First-principles data

* (10-11) twin boundary in corundum Al2O3: HSE06 (remark: not checked against measurements; a lower structure may exist) excess energy of the grain boundary per unit area 1.210 J/m2
* H at an interstitial site in amorphous In-Ga-Zn oxide (In:Ga:Zn = 1:2:1 at. ratio), Δμ = 0 relative to ½H2, EF = CBM, sample 8 with 171 atoms: HSE06 (relaxed in HSE06) (remark: a learned potential made the glass; not checked against measurements) formation energy at the most stable site in charge state +1 -1.07 eV, defect formation energy at the lowest-energy site (q = -1, only the hydride counted for q = -1) -0.18 eV
* an O vacancy in amorphous In-Ga-Zn oxide (In:Ga:Zn = 1:4:1), 174-atom sample no. 4: HSE06 + transition-state theory with r2SCAN prefactors (remark: a learned potential made the glass; not checked against measurements) Arrhenius activation energy of the defect diffusivity (q = +2, 100–400 °C) 1.03 eV, log10 of the Arrhenius prefactor of the diffusivity in cm²/s for charge +2 between 100 and 400 °C -1.1
* amorphous InGaZnO4 of low density (4.75 g/cm³), Zn atom (neighbours O at 1.86, 1.88 and 1.91 Å; nearest metal Ga at 3.06 Å; 4.62 Å from the defect) at an O vacancy (charge +1; the missing O was bonded to 1 Ga and 2 Zn; nearest metals Ga at 1.8 Å, Zn at 2.6 Å, Zn at 2.8 Å, In at 3.0 Å and Ga at 3.7 Å): r2SCAN (remark: a learned potential made the glass; this form is never the stable one in HSE06) local s spin magnetization inside the PAW sphere 0.004 electrons, p contribution to the atom's net spin in its projector augmented-wave (PAW) sphere 0.003 electrons, d-orbital spin population in the atom's PAW sphere 0.001 electrons
* WC (P-6m2), Co diffusion via vacancies, occupying the C lattice site, associated with a missing C atom: r2SCAN (remark: this method missed its lab check) extrinsic diffusion activation energy (fixed vacancy concentration) 2.57 eV
* H-covered 4H-SiC(0001), reaction AlCH3(g) + H* → AlH(CH3)* (insertion in a surface bond) at a surface Si atom, 0.98 nm² cell: ωB97M-V//r2SCAN+rVV10 (remark: not checked against measurements) activation energy with respect to the adsorbed reactant 0.72 eV, transition state energy with respect to the isolated reactants 0.47 eV, Eb,rev from an intermediate state 1.67 eV, Ea,overall (largest energy increase from any state to a later one) 0.72 eV
* Ru(OH) adsorbed on Al-terminated RuAl(100): rev-vdW-DF2 d_min(Ru–Al), adsorbate Ru to surface Al 2.47 Å, shortest bond between an Ru atom of the adsorbate and an Ru atom of the surface 3.07 Å, Ru-O bond length of the adsorbed species 1.91 Å, O-H bond length of the adsorbed species 0.97 Å
* wurtzite GaN (P6_3mc), Ga monovacancy paired with an interstitial F atom (V_Ga–F_i), charge -2, Cs symmetry, local vibrational mode: the only one, mainly a stretch of N-F: RPBE at r2SCAN's lattice harmonic vibrational frequency 829 cm-1
* ring-C6 adsorbed on Al/Co-terminated CoAl(110), ring-C6: a ring of bare carbon atoms: rev-vdW-DF2 (remark: this method missed its lab check) formation energy relative to CH4(g) and H2(g) 11.51 eV
* the reaction MoO2Br* → MoO2* + Br* on Si-terminated hexagonal MoSi2(10-11): harmonic transition-state theory on rev-vdW-DF2 (remark: this method missed its lab check on barriers) log10 of the rate constant of the forward reaction in s⁻¹ at 200 °C 6.1, log10 of the rate constant of the forward reaction in s⁻¹ at 300 °C 7.2, log10 of the rate constant of the forward reaction in s⁻¹ at 400 °C 7.9
* surface reaction of acac ligands with adsorbed N2H4 to adsorbed Hacac and NH2NH on Ru(0001), Hacac: acetylacetone (enol), acac: acetylacetonate: non-spin-polarized r2SCAN+rVV10//rev-vdW-DF2 (remark: the same calculation in rev-vdW-DF2 missed its lab check; these minima needn't be the lowest) forward barrier height from the neighbouring reactant-side minimum to the transition state 0.455 eV, reverse barrier from the local minimum just after the transition state 0.039 eV
* lone Na atom on free-standing graphene with a 4-vacancy cluster comprising one C site and its three adjacent sites: HSE06+rVV10 on r2SCAN+rVV10 geometries (remark: the same calculation in r2SCAN+rVV10 missed its lab check) binding strength at the deepest site, measured from the isolated atom (positive if bound) 2.61 eV, saddle-point energy for permeation relative to the free atom -1.81 eV, most favourable site energy, adatom on the perfect sheet taken as zero -1.81 eV, ETS for penetration vs. adatom on the pristine sheet -1.01 eV